single Co interstitial in densified amorphous SiO₂, charge +1, mean over cells by DD-PBE0 on r2SCAN geometries (remark: not checked against measurements; the glass is a bond-switching model) → barrier to migrate 10 Å from its lowest site 0.68 eV
HNMe2 adsorbed on bare tetragonal SrTiO3(001), SrO-ended, coverage 0.83 per nm², intact by r2SCAN+rVV10 (remark: the real surface's reconstruction is left out) → adsorption energy (negative if bound) -0.86 eV
H₂O + Hf(OH)(OSiH₃)₃ reaction yielding SiH₃(OH) + Hf(OH)₂(OSiH₃)₂ in water, undissociated molecules at 1 mol/L in pure water, no explicit solvent by r2SCAN-D4/SMD//B3LYP-D4 (remark: checked against only a few measurements) → Gibbs energy of reaction at 25 °C 14.0 kJ/mol
rock-salt-structured CaO with Ca-site Ba substitution (8 in 16 f.u.), one quasi-random cell, stress-free, space group P1, pseudocubic axes a ≤ b ≤ c by LDA (remark: not checked against measurements; includes local shifts around the defects) → mean polar displacement of Ca along a 0.076 Å, mean polar displacement of Ca along b 0.074 Å, mean polar displacement of Ca along c 0.134 Å, ionic polarization from formal charges 17.7 μC/cm²
clean β-Si₃N₄(0001) slab, surface N atom (bonded to 2 Si, and to Mg of the adsorbate; 0.2 Å below the adsorbate-free surface's top heavy atom; one of 2 alike) beside adsorbed MgCp2 (with a ligand detached from its metal), coverage 0.67 per nm² by r2SCAN+rVV10 (remark: the surface is metastable, as it has a lower form; partly dissociated, with a bond stretched by over 18%; at best metastable, as a reacted form is lower) → shortest bond length N-Si 1.63 Å, longest bond length N-Si 1.72 Å, bond length N-Mg (to the adsorbate) 2.14 Å
unsupported (101̄0) nanosheet of 6 cation layers taken from the wurtzite polymorph of GaN (P6_3mc), 2×1 cell, bare, doped with 1 Y for Ga per 33 Å² cell, dopants in the middle layers by r2SCAN+rVV10 (remark: not checked against measurements) → mean effective coordination number of Y 4.0, mean bond length of Y 2.205 Å, mean Bader charge of Y 2.00 e, mean change in the bond vectors far from the dopants 0.02 Å
gaseous ZrO(OH), name: hydroxooxozirconium by binary-encounter-Bethe (BEB) theory on G0W0 levels//ωB97X-D3(BJ) (remark: not checked against measurements) → electron-impact ionization rate coefficient (Maxwellian electrons, kT = 2 eV) 9.1e-16 m³/s, electron-impact ionization rate coefficient (Maxwellian electrons, kT = 3 eV) 4.4e-15 m³/s, electron-impact ionization rate coefficient (Maxwellian electrons, kT = 5 eV) 2e-14 m³/s, electron-impact ionization rate coefficient (Maxwellian electrons, kT = 10 eV) 7.7e-14 m³/s
N-on-O substitutional defect near the amorphous HfO₂/amorphous InGaZn₄O₇ heterointerface, 0.5 Å into the amorphous InGaZn4O7 from interface 1 by r2SCAN (remark: one site in one model; one charge is only metastable; the glass itself may hold the carrier; the defect moves or rebonds away from this site; its depth differs with its charge; the same calculation in HSE06 missed its lab check) → transition level above valence band of amorphous InGaZn4O7 (+3/+2) 1.56 eV
reaction Ru(hfac)2(CO)2(g) + 6 N2O(g) → Ru(s) + 5 CF2O(g) + 7 CO(g) + 6 N2(g) + 2 HF(g), hfac: hexafluoroacetylacetonate by rev-vdW-DF2 (remark: this method missed its lab check, putting depositions too far uphill) → electronic reaction energy -6.24 eV, reaction free energy with each gas at 1 bar (200 °C) -17.46 eV, reaction free energy with each gas at 1 bar (300 °C) -19.57 eV, reaction free energy with each gas at 1 bar (400 °C) -21.68 eV
amorphous In-Ga-Zn oxide (In:Ga:Zn = 2:3:1), O atom (bonded to 1 In and 2 Ga; 2.71 Å from the defect) at an O vacancy holding one H (charge -1; as H on metal; the missing O was bonded to 1 In, 2 Ga and 1 Zn; nearest metals In at 1.6 Å, Ga at 2.0 Å, Ga at 2.1 Å, Zn at 2.7 Å and Ga at 3.5 Å) by LAK on r2SCAN geometries (remark: such values missed their lab check; a learned potential made the glass; it may ionize in a larger cell; metals trap two of the electrons, and in HSE06 such forms are almost never as stable as charge +1) → quadrupole coupling C_Q of ¹⁷O 5.65 MHz
TiN(111), with a full layer of O in the places of the next N, and H on one O in three, C atom (in C12H35HfN4; bonded to 2 H, N and C; one of 4 alike) of reacted Hf(NEtMe)4 (turned into C12H35HfN4 (with H3 from the slab, on O)), coverage 0.62 per nm² by r2SCAN on r2SCAN+rVV10 geometries (remark: an idealized termination; other products may be lower; the hole is probably overscreened in this small cell) → Bader charge of C (with the core hole, counting its charge) -0.79 e, adsorbate's gain of Bader electrons with the core hole (which overstates the charge transfer) 0.54
N diffusion along the Σ9 (114)[1-10] symmetric tilt grain boundary in bcc Mo by r2SCAN (remark: this method missed its lab check) → energy of the substitutional N above the most stable state of N there 1.60 eV, energy of the interstitial N above the most stable state of N there 0.00 eV
Si-O bond-breaking step in wet etching of SiO₂ (modeled by the SiF₃-OSi(OH)₃ cluster) by liquid water, no further explicit waters, etchant at 1 mol/L, associative path by DLPNO-CCSD(T)/CBS//B3LYP-D4 plus ωB97M-V/SMD solvation (remark: this method missed its lab check) → Gibbs energy barrier at 25 °C (largest rise from the reactants or any minimum reached first) 128.4 kJ/mol, log10 of the Eyring rate per bond in s⁻¹ (25 °C, in pure water) -9.7
pristine Cu(111), surface Cu atom (bonded to 9 Cu, and to Al of the adsorbate; level with the adsorbate-free surface's top heavy atom) beside intact adsorbed AlH3(NMe3), coverage 1.14 per nm² by r2SCAN+rVV10 (remark: at best metastable, as a reacted form is lower) → shortest bond length Cu-Cu 2.47 Å, longest bond length Cu-Cu 2.57 Å, bond length Cu-Al (to the adsorbate) 2.74 Å
α-quartz silicon(IV) oxide, pair made of an aluminum-for-silicon substitution and interstitial potassium, charge +1, spin 1/2, about C1 symmetry, nucleus: Si with 4 O at 1.60 to 1.63 Å, 3.47 Å from the atom with the most spin by HSE06 (remark: HSE06, which gave the structure, may spread the hole too far; the isotropic part lacks core polarization) → principal ²⁹Si hyperfine value (smallest in size) 12.1 MHz, principal ²⁹Si hyperfine value (middle in size) 13.0 MHz, principal ²⁹Si hyperfine value (largest in size) 13.9 MHz
cubic red copper oxide in Pn3̄m, pair made of a zinc-for-copper substitution and an oxygen vacancy, charge +1, atom: Zn with 1 O at 1.93 Å and 3 Cu at 2.46 to 2.48 Å, part of the defect by HSE06 ΔSCF on r2SCAN geometries (remark: such values missed their lab check, which had only other elements) → core-level Zn 2p binding-energy shift (relative to Zn on Cu's site at charge +1) -0.34 eV